First-principles data

At the r2SCAN meta-GGA level, K2Mg5In3 (space group I4/mmm) shows an average QTAIM charge of K of 0.71 e, an average QTAIM charge of Mg of 1.20 e and an average QTAIM charge of In of -2.48 e.

According to r2SCAN meta-GGA, Mg5In6Ga (space group Immm, #71) has an orbital-resolved DOS at EF for In 5s (eV⁻¹ per In atom) of 0.10, an orbital-resolved DOS at EF for In 5p (eV⁻¹ per In atom) of 0.38, an orbital-resolved DOS at EF for Ga 4s (eV⁻¹ per Ga atom) of 0.15 and an orbital-resolved DOS at EF for Ga 4p (eV⁻¹ per Ga atom) of 0.31.